NiMg$_{2}$Si$_{2}$ (C2/m, no. 12) / r2SCAN / ΔH$_{f}$ -0.3 eV atom⁻¹
GaAg$_{5}$Mg$_{6}$ (Cmmm, no. 65) / r2SCAN / spectral width of the hyperbolic regime 0.00 eV / mean imaginary dielectric constant ε₂ due to interband transitions at wavelengths of 800 to 2500 nm 42
IrMoTaTi (F$\bar{4}$3m, no. 216) / r2SCAN (remark: metallic, and in good metals electrons carry most of the heat) / electronic contribution to the thermal conductivity at 300 K (Wiedemann–Franz law) 66 W/mK / B/G ratio 2.03 / speed of longitudinal sound waves 5.50 km s⁻¹ / transverse speed of sound 3.00 km s⁻¹ / Debye sound velocity v$_{D}$ 3.34 km s⁻¹ / Debye temperature T$_{D}$ 398 K / theoretical minimum κ$_{L}$ 1.0 W/mK
WLiF$_{5}$ (C2/c, no. 15) / r²SCAN+U / distance between the nearest lithium and fluorine atoms 1.85 Å / distance between the nearest tungsten and fluorine atoms 1.94 Å
NbTaNa$_{2}$Se$_{4}$ (P$\bar{6}$m2, no. 187) / r2SCAN / ΔE$_{hull}$ 0.0 meV atom⁻¹ / cohesive energy per atom 4.48 eV atom⁻¹ / ρ 6.50 g/cm3 / SOC-corrected formation energy -1.142 eV atom⁻¹
niobium tin carbide (Nb$_{2}$SnC) (C2/m, no. 12) / r2SCAN / unscreened plasma energy of the conduction electrons 5.37 eV / lowest bare plasma energy over all polarisations 4.53 eV / ħω of the lowest plasmon 17.87 eV / solar absorptance at zero transmittance 41 % / T$_{vis}$ of a 10 nm film 28 % / spectral width of the hyperbolic regime 0.00 eV
GeAtBr (P3m1, no. 156) / r²SCAN+SOC / bandgap (r2SCAN, SOC included) 1.51 eV
MnGaCr4S8 (F-43m) / r2SCAN / V/N 18 A^3/atom
Zn$_{4}$Cu$_{2}$Sr (I4/mmm, no. 139) / r2SCAN / imaginary part of the interband dielectric function at 3 eV 16 / imaginary part of the interband dielectric function at 5 eV 4.7
thulium(III) telluride (Tm$_{2}$Te$_{3}$) (Fddd, no. 70) / r²SCAN+rVV10 / average QTAIM charge of Tm 1.79 e / average QTAIM charge of Te -1.19 e
InScSeS (R3m, no. 160) / r²SCAN shifted to the HSE06 gap / computed optical absorption onset relative to E$_{g}$ 1.64 eV / photon energy at which the direct absorption coefficient reaches 10 μm⁻¹ 2.60 eV / α at 589 nm (direct transitions only) 0.00 per μm / ideal PCE at 0.5 μm absorber thickness (direct transitions only) 3.4 %
SrTl$_{2}$O$_{4}$ (Pnma, no. 62) / r2SCAN / m$_{e}$* 0.19 m0
Mg4Ir3Cu (I4/mmm) / r2SCAN / Ir 5d contribution to N(E$_{F}$) in states per eV per Ir atom 0.60 / Cu 3d contribution to N(E$_{F}$) in states per eV per Cu atom 0.10
layered perovskite Nb$_{2}$LaRbO$_{7}$ (Imma, no. 74) / r2SCAN / absolute value of the nuclear quadrupole coupling constant of lanthanum 50.6 MHz / highest-frequency La NQR line 10.0 MHz / Nb-site V$_{zz}$ -3.00 ×10²¹ V/m² / quadrupole asymmetry parameter for niobium 0.51 / absolute value of the nuclear quadrupole coupling constant of niobium 23.2 MHz / highest-frequency Nb NQR line 3.79 MHz
Ru$_{3}$ThY$_{2}$ (P$\bar{3}$m1, no. 164), ruthenium-99 Mössbauer spectra / r2SCAN / ⟨δ⟩ relative to Ru metal -0.19 mm/s
SnAu$_{4}$Ca$_{2}$Ge$_{3}$ (P$\bar{4}$m2, no. 115) / HSE06 / computed band gap 0.0 eV
C$_{10}$H$_{32}$CoN$_{6}$O$_{16}$S$_{2}$ (P$\bar{1}$, no. 2) / HSE06 / computed minimum direct energy gap 3.57 eV
BaBiAlS4 (P21/m) / r²SCAN+rVV10 / average QTAIM atomic volume of Ba 27.1 Å³ / average QTAIM atomic volume of Bi 22.2 Å³ / average QTAIM atomic volume of Al 4.8 Å³ / average QTAIM atomic volume of S 31.4 Å³
Al$_{3}$RuHf$_{3}$Ge$_{2}$ (P$\bar{6}$2m, no. 189) / r2SCAN / magnetic moment on the hafnium atom 0.05 Bohr magnetons
SnAs4S7 (P21/m) / r²SCAN+rVV10 shifted to the HSE06 gap / refractive index at 589 nm approximately along c* 3.47 / refractive index for 589 nm light polarised at an angle of 5° to the a-axis 4.09 / refractive index n along [010] at λ = 589 nm 4.88
NbTl$_{2}$KS$_{4}$ (Pmn2$_{1}$, no. 31) / r²SCAN+rVV10 / average QTAIM charge of K 0.84 e / average QTAIM charge of Tl 0.61 e / average QTAIM charge of Nb 1.93 e / average QTAIM charge of S -1.00 e
V3CrGa2C2 (P3m1) / r2SCAN / 3d-projected electron count per V site in the occupied bands 3.9 / occupied V 3d band center relative to the Fermi level -2.67 eV / 3d-projected electron count per Cr site in the occupied bands 5.0 / occupied Cr 3d band center relative to the Fermi level -2.69 eV / 4s-projected electron count per Ga site in the occupied bands 1.1 / occupied Ga 4s band center relative to the Fermi level -6.64 eV
RhCoLaAs$_{2}$ (P4/nmm, no. 129) / r2SCAN / distance between the nearest cobalt and arsenic atoms 2.36 Å / distance between the nearest rhodium and arsenic atoms 2.55 Å / distance between the nearest lanthanum and arsenic atoms 3.14 Å
C$_{10}$H$_{8}$CoN$_{2}$S$_{2}$ (C2/c, no. 15) / r²SCAN+rVV10 / magnetic moment per atom 0.0 μ_B/atom
RbCsSeO$_{3}$ (P$\bar{3}$m1, no. 164) / r2SCAN / 2p-projected electron count per O site in the occupied bands 5.0 / centre of gravity of the occupied O 2p states with respect to the top of the valence band -1.97 eV
HfLa$_{2}$O$_{5}$ (Pnma, no. 62) / r2SCAN / compression modulus 123 GPa
PtO$_{2}$N$_{2}$ (R$\bar{3}$m, no. 166) / r²SCAN+rVV10 / electron density-of-states effective mass 12 m0 / effective conduction band density of states (300 K) 1.1e+21 cm^-3 / energy difference between the first and second conduction bands 0.83 eV / effective mass of holes 4.1 m0 / hole DOS mass m$_{dh}$ 16 m0 / N$_{v}$ at 300 K 1.6e+21 cm^-3
RuCoRbCl$_{6}$ (C2, no. 5) / r²SCAN+U+rVV10 / splitting between the top valence band and the next same-spin band 0.01 eV
C36 Laves phase Ni$_{2}$Mg / r2SCAN / single-crystal elastic constant C11 239 GPa / single-crystal elastic constant C12 92.8 GPa / single-crystal elastic constant C13 81.6 GPa / single-crystal elastic constant C33 248 GPa / single-crystal elastic constant C44 57.2 GPa
cesium tetrabromozincate (Cs$_{2}$ZnBr$_{4}$) (Pnma, no. 62) / r²SCAN+rVV10 / m$_{e}$* 0.38 m0
RhV$_{5}$Ge$_{2}$ (P$\bar{4}$m2, no. 115) / r2SCAN / unscreened plasma energy of the conduction electrons 3.50 eV / lowest bare plasma energy over all polarisations 3.41 eV / ħω of the lowest plasmon 20.52 eV / Q$_{LSP}$ (−ε′/ε″) at 633 nm 0.17 / solar absorptance at zero transmittance 37 % / T$_{vis}$ of a 10 nm film 15 %
CH3ON5 (Cc) / r²SCAN+SOC / valence-band spin splitting 0.00 meV / spin-splitting energy ΔE (CB) 0.00 meV